Simulation summary

Formula; System; Method; Remark; Result
In-Ga-Zn oxide (amorphous, 2:3:1 metal atomic ratio); "O atom (bonded to 4 In; 2.33 Å from the defect) at an O vacancy holding two H (charge 0; as two H on metals; the missing O was bonded to 2 In, 1 Ga and 1 Zn; nearest metals In at 1.8 Å, Ga at 2.1 Å, Zn at 2.4 Å, In at 2.4 Å and In at 3.4 Å)"; DFT-r2SCAN; "such values missed their lab check; a learned potential made the glass"; "¹⁷O quadrupolar coupling constant C_Q 3.97 MHz; quadrupolar asymmetry parameter ηQ 0.05"
amorphous InGaZnO4 of low density (4.75 g/cm³); "O atom (bonded to 2 Ga and 1 Zn; 3.65 Å from the defect) at an O vacancy holding two H (charge +2; as one H on metal and a hydroxyl; the missing O was bonded to 1 Ga and 2 Zn; nearest metals Ga at 1.8 Å, Zn at 2.5 Å, Zn at 2.8 Å, In at 3.1 Å and Ga at 3.7 Å)"; HSE06 on r2SCAN geometries; "such values missed their lab check; a learned potential made the glass"; ¹⁷O quadrupolar coupling constant C_Q 5.29 MHz
In-Ga-Zn oxide (amorphous, 1:3:6 metal atomic ratio); O atom (bonded to 1 Ga and 2 Zn at 1.83 to 2.13 Å), defect-free, quenched sample 2; HSE06 on r2SCAN geometries; "such values missed their lab check; a learned potential made the glass"; ¹⁷O quadrupolar coupling constant C_Q 5.64 MHz
amorphous In-Ga-Zn oxide (In:Ga:Zn = 4:2:3); "O atom (bonded to 2 In and 1 Ga; to 1 In and 2 Ga without the defect; 1.60 Å from the defect) at an O vacancy (charge +2; the missing O was bonded to 3 In and 1 Ga; nearest metals In at 2.0 Å, In at 2.4 Å, In at 2.7 Å, Ga at 2.9 Å and In at 3.2 Å)"; DFT-r2SCAN; "such values missed their lab check; a learned potential made the glass"; "¹⁷O quadrupolar coupling constant C_Q 5.00 MHz; quadrupolar asymmetry parameter ηQ 0.19"
amorphous Ga2O3; "O atom (bonded to 3 Ga; 3.97 Å from the defect) at an O vacancy holding two H (charge 0; as two H on metals; the missing O was bonded to 3 Ga; nearest metals Ga at 1.7 Å, Ga at 1.9 Å, Ga at 2.1 Å, Ga at 2.9 Å and Ga at 3.2 Å)"; HSE06 on r2SCAN geometries; "such values missed their lab check; a learned potential made the glass"; ¹⁷O quadrupolar coupling constant C_Q 6.20 MHz
amorphous In-Zn oxide (In:Zn = 1:5); "O atom (bonded to 4 Zn; 3.11 Å from the defect) at an O vacancy holding one H (charge -1; as H on metal; the missing O was bonded to 1 In and 3 Zn; nearest metals Zn at 1.8 Å, Zn at 2.2 Å, In at 2.3 Å, Zn at 2.5 Å and Zn at 3.1 Å)"; HSE06 on r2SCAN geometries; "such values missed their lab check; a learned potential made the glass; it may ionize in a larger cell; metals trap two of the electrons, and in HSE06 such forms are almost never as stable as charge +1"; ¹⁷O quadrupolar coupling constant C_Q 1.46 MHz
In-Ga-Zn oxide (amorphous, 3:1:2 metal atomic ratio); "O atom (bonded to 1 In and 2 Zn; 3.07 Å from the defect) at an O vacancy holding one H (charge +1; as H on metal; the missing O was bonded to 1 In, 1 Ga and 2 Zn; nearest metals Zn at 2.0 Å, Zn at 2.0 Å, In at 2.5 Å, Ga at 2.9 Å and Ga at 3.2 Å)"; DFT-r2SCAN; "such values missed their lab check; a learned potential made the glass; the sign means little, as η is near 1"; "¹⁷O quadrupolar coupling constant C_Q 4.40 MHz; quadrupolar asymmetry parameter ηQ 0.93"
In-Ga-Zn oxide (amorphous, 2:1:1 metal atomic ratio); "O atom (bonded to 3 In; to 4 In without the defect; 3.77 Å from the defect) at an O vacancy holding one H (charge -1; as H on metal; the missing O was bonded to 3 In and 1 Ga; nearest metals In at 1.8 Å, In at 2.4 Å, Ga at 2.6 Å, In at 3.5 Å and In at 3.6 Å)"; DFT-r2SCAN; "such values missed their lab check; a learned potential made the glass; it may ionize in a larger cell; metals trap two of the electrons, and in HSE06 such forms are almost never as stable as charge +1; includes a lasting rearrangement of the glass"; "¹⁷O quadrupolar coupling constant C_Q 3.36 MHz; quadrupolar asymmetry parameter ηQ 0.69"
In-Ga-Zn oxide (amorphous, 2:2:1 metal atomic ratio); "O atom (bonded to 2 In, 1 Ga and 1 Zn; 2.99 Å from the defect) at interstitial H (charge +1; as a hydroxyl; nearest metals Ga at 2.3 Å, Ga at 2.3 Å, Zn at 2.4 Å, Zn at 2.5 Å and In at 2.6 Å)"; DFT-r2SCAN; "such values missed their lab check; a learned potential made the glass; includes a lasting rearrangement of the glass"; "¹⁷O quadrupolar coupling constant C_Q -2.01 MHz; quadrupolar asymmetry parameter ηQ 0.67"
In-Ga-Zn oxide (amorphous, 3:1:1 metal atomic ratio); "O atom (bonded to 2 In and 2 Ga; 3.79 Å from the defect) at interstitial H (charge -1; as a hydroxyl; nearest metals Zn at 2.3 Å, Zn at 2.4 Å, Ga at 2.5 Å, Ga at 2.6 Å and In at 2.6 Å)"; LAK on r2SCAN geometries; "such values missed their lab check; a learned potential made the glass; it may ionize in a larger cell; metals trap two of the electrons, and in HSE06 such forms are almost never as stable as charge +1"; ¹⁷O quadrupolar coupling constant C_Q -1.90 MHz
amorphous In-Zn oxide (In:Zn = 5:1); O atom (bonded to 5 In at 2.18 to 2.58 Å), defect-free, quenched sample 1; DFT-r2SCAN; "such values missed their lab check; a learned potential made the glass"; "¹⁷O quadrupolar coupling constant C_Q -1.80 MHz; quadrupolar asymmetry parameter ηQ 0.38"
In-Ga-Zn oxide (amorphous, 5:1:3 metal atomic ratio); "O atom (bonded to 2 In and 1 Zn; to 2 In, 1 Ga and 1 Zn without the defect; 2.11 Å from the defect) at an O vacancy holding one H (charge -1; as H on metal; the missing O was bonded to 3 In and 1 Zn; nearest metals In at 1.7 Å, Zn at 2.1 Å, In at 2.5 Å, In at 2.6 Å and In at 3.4 Å)"; DFT-r2SCAN; "such values missed their lab check; a learned potential made the glass; it may ionize in a larger cell; metals trap two of the electrons, and in HSE06 such forms are almost never as stable as charge +1"; "¹⁷O quadrupolar coupling constant C_Q 4.07 MHz; quadrupolar asymmetry parameter ηQ 0.58"
a-In-Zn-O (cation ratio In:Zn = 1:1); "O atom (bonded to 3 In and 1 Zn; to 2 In and 1 Zn without the defect; 3.62 Å from the defect) at interstitial H (charge -1; as a hydroxyl; nearest metals In at 2.6 Å, In at 2.6 Å, Zn at 2.7 Å, In at 2.7 Å and Zn at 2.7 Å)"; HSE06 on r2SCAN geometries; "such values missed their lab check; a learned potential made the glass; the structure isn't a minimum in HSE06; it may ionize in a larger cell; metals trap two of the electrons, and in HSE06 such forms are almost never as stable as charge +1; includes a lasting rearrangement of the glass; the sign means little, as η is near 1"; ¹⁷O quadrupolar coupling constant C_Q 2.82 MHz
amorphous In-Zn oxide (In:Zn = 1:2); "O atom (bonded to 4 Zn; 3.04 Å from the defect) at interstitial H (charge -1; as a hydroxyl; nearest metals Zn at 2.3 Å, Zn at 2.4 Å, Zn at 2.5 Å, In at 2.8 Å and Zn at 3.0 Å)"; LAK on r2SCAN geometries; "such values missed their lab check; a learned potential made the glass; metals trap two of the electrons, and in HSE06 such forms are almost never as stable as charge +1"; ¹⁷O quadrupolar coupling constant C_Q 2.38 MHz
amorphous In-Ga-Zn oxide (In:Ga:Zn = 2:1:2); "O atom (bonded to 2 Ga and 1 Zn; 2.93 Å from the defect) at interstitial H (charge -1; as a hydroxyl; nearest metals Zn at 2.3 Å, Ga at 2.5 Å, Ga at 2.5 Å, Zn at 2.6 Å and Zn at 2.8 Å)"; DFT-r2SCAN; "such values missed their lab check; a learned potential made the glass; metals trap two of the electrons, and in HSE06 such forms are almost never as stable as charge +1"; "¹⁷O quadrupolar coupling constant C_Q 4.61 MHz; quadrupolar asymmetry parameter ηQ 0.42"
amorphous In2O3; O atom (bonded to 4 In at 2.11 to 2.44 Å), defect-free, quenched sample 4; DFT-r2SCAN; "such values missed their lab check; a learned potential made the glass"; "¹⁷O quadrupolar coupling constant C_Q -2.87 MHz; quadrupolar asymmetry parameter ηQ 0.81"